crystal & space group & case & method & result & measured \\
\hline
tetragonal ScZrTaO$_6$ & P4$_2$nm & sheared by +2.25% between the [001] and [110] axes & PBEsol & theoretical minimum direct band gap 3.381 eV & - \\
tetragonal tellurium (Te) & P4$_1$ & - & HSEsol & theoretical minimum direct band gap 1.026 eV; hole effective mass (harmonic mean over directions) 0.339 m0 & Te (P3121): band gap = 0.33 eV (0 K), hole mass = 0.19 m_e \\
orthorhombic zirconium(IV) nitride & - & - & HSEsol+SOC & theoretical minimum direct band gap 1.994 eV & Zr3N4 (cubic (c-Zr3N4), I-43d): band gap = 1.6 eV \\
trigonal SrAlGeH & P3m1 & (10-10) in-plane biaxial strain of +1% & HSE06@PBE & theoretical minimum direct band gap 1.679 eV & - \\